Simulation summary

We ran harmonic transition-state theory on RPBE//rev-vdW-DF2 on OH* → H* + O*, RhAl(110), Al/Rh-terminated, 8.9 O·nm⁻² pre-adsorbed (A = 1.01 nm²) (remark: the surface itself rearranges; the barrier may be too high, as the path starts above the reactants' lowest state; the layer rearranges into a higher form than its reference, and a lower one may exist; may include a further rebuilding of the surface) and found that its log10 k_fwd (s⁻¹) at 200 °C is -5.1, its log10 k_fwd (s⁻¹) at 300 °C is -2.1 and its log10 k_fwd (s⁻¹) at 400 °C is 0.1. We ran RPBE//rev-vdW-DF2 on [CH3][N]1[SiH]2[N]([CH3])[C]12[CH3] adsorbed on Ni/Si-terminated NiSi(010) (axes b < a < c) (remark: the same calculation in rev-vdW-DF2 missed its lab check; a pose with a barely broken bond is lower; some starts fell apart, so it may be short-lived) and found that its adsorption energy (negative values indicate binding) is -1.53 eV and its formation energy (gas-phase reference states: CH₄, NH₃, SiH₄, H₂) is 4.76 eV.